Computed values

At the HSE06 on r2SCAN geometries level, O on Sb's site at the Ga core of the 30° Shockley partial in GaSb in F-43m (Burgers vector 1/6⟨112⟩, line along ⟨110⟩, glide plane (111), core structure: glide set, with its core atoms paired along the line, one defect per 17.3 Å of line) (remark: not checked against measurements; includes the potential of a charged line, which depends on the cell; an electronic state is unsure) shows a charge transition level ε(+1/-1) at the dislocation core, relative to the bulk VBM of 0.59 eV.

According to optB88-vdW on rev-vdW-DF2 geometries, an ordered monolayer of the silanetriol C11H24O3Si (O-H* + R-Si(OH)3 → O-Si(OH)2R* + H2O, R = undec-10-enyl) on OH-terminated α-Al2O3(0001) with a bridging OH density of 15.3 nm⁻² (5.11 molecules per nm², 1 per cell) (remark: not checked against measurements; the silanes aren't cross-linked) has a ΔE_rxn per molecule (vs uncoated surface + gas, negative if favourable) of -1.22 eV.

At the DFT (PBEsol) level, the band of the rock of CH3 bonded to Si (mixed with the antisymmetric Si-C stretch of CH3 bonded to Si; the lower in wavenumber of 2 such; 2 modes per cell) at the reacting site after the step SiMe3(NMe2) → SiMe3* + NMe2* on bare monoclinic ZrO2(-111) (1.3 nm² cell) (remark: not checked against measurements; the product may have lower forms) shows an out-of-plane IR intensity per cell of 0.6 km/mol.

According to LAK ΔSCF on r2SCAN geometries, a metal with a share of the trapped electrons at interstitial H (charge -1; with two electrons trapped on metals) in amorphous InGaZnO4 (remark: not checked against measurements; a learned potential made the glass; without the cell's charged background, about 0.2 eV higher per unit of positive charge; some sites may ionize in a larger cell; some sites aren't minima in HSE06; most sites include a lasting rearrangement of the glass; most sites are probably less stable than at charge +1) has a mean In 3d core-level binding-energy shift over 68 In sites (relative to the In mean in the defect-free film) of -0.46 eV, a minimum In 3d core-level binding-energy shift over 68 In sites (relative to the In mean in the defect-free film) of -1.15 eV, an E_b(In 3d, highest of 68 In sites) − E_b(In 3d, defect-free film mean) of 0.40 eV and an In 3d XPS binding-energy shift from the element's average in the defect-free film (mean over the 19 sites 3-fold coordinated by O) of -0.33 eV.

At the harmonic transition-state theory on RPBE//rev-vdW-DF2 level, the elementary step AlH2Cl* → AlH2* + Cl* on the Al/Cu-terminated θ-CuAl2(101) surface shows a log10 of the forward rate coefficient in s⁻¹ at 200 °C of 9.5, a log10 of the forward rate coefficient in s⁻¹ at 300 °C of 10.1, a log10 of the forward rate coefficient in s⁻¹ at 400 °C of 10.5, a common logarithm of the rate constant of the back reaction in s⁻¹ per site, at 300 °C and unit coverages of 11.1 and a log10 of the reactive sticking probability at 300 °C of 0.0.

At the HSE06 ΔSCF on r2SCAN geometries level, cadmium on the titanium site in tetragonal TiSrO3 in I4/mcm (charge -2, atom: Ti with 6 O at 1.80 to 2.01 Å, 3.9 Å from the defect) (remark: such values missed their lab check, which had only other elements) shows a ΔBE(Ti 2p) vs. defect-free bulk of -0.28 eV.

At the r2SCAN meta-GGA level, SiC in F-43m (under a constant hydrostatic pressure of 8 GPa, in tension along [100], other stresses relaxed, stress and strain counted from the hydrostatic state) shows a deformation enthalpy at 1% elongation of 1.1 meV atom⁻¹, a deformation enthalpy at 2.5% elongation of 7.1 meV atom⁻¹, a deformation enthalpy at 5% elongation of 28.9 meV atom⁻¹, a deformation enthalpy at 7.5% elongation of 65.8 meV atom⁻¹, a deformation enthalpy at 10% elongation of 118.1 meV atom⁻¹ and a deformation enthalpy at 12.5% elongation of 185.6 meV atom⁻¹.

According to rev-vdW-DF2 with HSE06 band edges, gold on the boron site in BN in F-43m (with the pure elements as reservoirs) (remark: not converged with the cell's size; not checked against measurements) has a defect formation energy with E_F halfway between the VBM and CBM of 14.47 eV and a favored charge state for the Fermi level at the gap center of -1 e.

According to r2SCAN meta-GGA, an O atom (bonded to 1 In and 2 Ga; 3.48 Å from the defect) at an O vacancy (charge 0; the missing O was bonded to 2 Ga and 1 Zn; nearest metals Zn at 1.5 Å, Ga at 1.8 Å, Ga at 2.1 Å, Zn at 3.1 Å and Zn at 3.3 Å) in a-In–Ga–Zn–O with cation ratio In:Ga:Zn = 1:1:2 (remark: such values missed their lab check; a learned potential made the glass; includes a lasting rearrangement of the glass) has a NQCC C_Q for ¹⁷O of 5.48 MHz and a quadrupolar asymmetry parameter η_Q of 0.55.

According to r2SCAN ΔSCF on HSE06 geometries, an O atom (bonded to 1 W at 1.81 Å, 1 Ga at 1.91 Å and 1 In at 2.34 Å; bonded to the added W; 6.3 Å into the amorphous InGaZnO4 from the other interface) at W on Ga's site with added H (charge +4; 6.8 Å into the amorphous InGaZnO4 from the interface) in a stack of amorphous SiO2 film on amorphous InGaZnO4 (remark: atoms' shifts narrowly missed their lab check; one small model of the interface; includes a wider rearrangement of the stack; an unsure alignment) has a ΔBE(O 1s) vs. the interior mean of defect-free amorphous InGaZnO4 of 2.11 eV.

According to TASK, O_i near the a-Al2O3/a-In3GaZn2O8 interface (2.9 Å into the amorphous Al2O3 from interface 2, bonded to 2 Al + 1 In at charge +2, bonded to 2 Al + 1 Zn at charge -2) (remark: one site in one model; one charge is only metastable; the glass itself may hold the carrier; includes a wider rearrangement of the stack; the defect moves or rebonds away from this site; its depth differs with its charge; the same calculation in HSE06 missed its lab check) has an E_t − E_v (+2/+1), a-In3GaZn2O8 of -0.41 eV.

According to r2SCAN+rVV10, one H2O molecule in BSG oxide with a 4:15 B-to-Si atomic ratio (simulation cell Si30B8O72) (at one cell's bottleneck, in a ring of 8 Si, 2 B and 10 O atoms, centred 2.21 Å from the nearest atom of the undisturbed glass, closest contact H to O 1.86 Å, at the transition state) (remark: the glass is a bond-switching model; a lower path may be missing) has a rigid-host harmonic frequency ω of guest mode 7 (in descending order of frequency) of 270 cm⁻¹ and a rigid-host harmonic frequency ω of guest mode 8 (in descending order of frequency) of 220 cm⁻¹.

According to r2SCAN meta-GGA, a Ga atom (bonded to 5 O; 2.66 Å from the defect) at an O vacancy holding one H (charge +1; as H on metal; the missing O was bonded to 2 Ga; nearest metals Ga at 1.8 Å, Ga at 2.0 Å, Ga at 2.7 Å, In at 3.3 Å and In at 3.6 Å) in amorphous indium-gallium oxide (1:2 In:Ga) (remark: such values missed their lab check; a learned potential made the glass) has a nuclear quadrupole coupling constant C_Q of ⁷¹Ga of 16.3 MHz and a quadrupolar asymmetry parameter η_Q of 0.12.

At the r2SCAN meta-GGA level, the complex formed by an arsenic vacancy and beryllium on the aluminum site in AlAs (charge -1, Cs symmetry, local vibrational mode: the 3rd highest of 3, in a phonon gap) (remark: its lab check passed, but had no case like this) shows a harmonic frequency of 291 cm⁻¹ and a harmonic frequency calculated in the 64-atom host supercell with one k-point of 284 cm⁻¹.

At the r2SCAN-D4/SMD//B3LYP-D4 level, Si–N bond cleavage by aqueous HF2⁻ in the silicon nitride cluster model Si(NH2)2(OH)-NHSiH3 (4 further explicit waters, etchant at 1 mol/L, associative path) (remark: this method missed its lab check) shows a reactant-complex free energy at 25 °C, referenced to the free reactants of -0.6 kJ/mol, a Gibbs free energy change at 25 °C from the separated reactants to transition state 1 (Si-F bond-forming step) of 25.8 kJ/mol, a Gibbs free energy of the first intermediate (adduct) relative to the separated reactants at 25 °C of -40.8 kJ/mol, a ΔG(separated reactants → TS2) at 25 °C (H transfer) of 20.7 kJ/mol, a ΔG of the second intermediate vs. separated reactants (adduct, 25 °C) of 20.7 kJ/mol and a ΔG(INT3, adduct) vs. separated reactants at 25 °C of 1.1 kJ/mol.

At the rev-vdW-DF2 level, the band of the C-H stretch of CH3 bonded to N (the higher in wavenumber of 2 such; 2 modes per cell) at the reacting site before the step NMe2* + H* → HNMe2 (earlier: HNMe2 dissociates at a bond to H) on bare molybdenum (110) substrate (1.1 nm² cell) shows an average length of the stretching bonds of 1.108 Å.